| formula | system | functional | remark | net growth per cycle (GPC) of Ir at 200 °C [atoms/nm²] | net growth per cycle (GPC) of Ir at 300 °C [atoms/nm²] | net growth per cycle (GPC) of Ir at 400 °C [atoms/nm²] |
|---|---|---|---|---|---|---|
| thermal ALD of Ir on Ir(111) from Ir(hfac)(CO)2, then chd | doses: 10 Pa for 2 s then 100 Pa for 10 s, with 5 s purges, chd: 1,3-cyclohexadiene, hfac: hexafluoroacetylacetonate | a mean-field microkinetic model on optB88-vdW//rev-vdW-DF2 (worse than guessing on published processes) | this model missed its lab check; the model has no sink for the precursor's carbon, so any that stays limits growth; no growth of Ir, with solid C favoured; that may be false, as this functional puts deposition too far uphill; a gap in growth may be false, as a full layer can jam in the model | 0.012 | 0.00 | 0.00 |